Simulation summary

Within PBEsol, body-centered cubic Sr is found to have a density of states within about 0.2 eV of the Fermi energy of 1.116 states/eV per atom.
Within LDA, the Mn-Fe-Pt-Co compound MnFePtCo in P4mm is found to have a density of states within about 0.2 eV of the Fermi energy of 0.875 states/eV per atom, a Fermi velocity averaged over the Fermi surface of 2.510 10⁵ m/s, a degree of spin polarisation around E$_{F}$ of -47.08 % and a maximum local spin moment of 3.396 μB.
Within AM05, the (110) surface of TiTaSi$_{4}$ (titanium tantalum silicide) in F222 (6.2 Å thick layer) is found to have a density of states within about 0.2 eV of the Fermi energy of 0.641 states/eV per atom.
C16 Al$_{2}$Cu was studied in LDA, where its density of states within about 0.2 eV of the Fermi energy equals 0.348 states/eV per atom.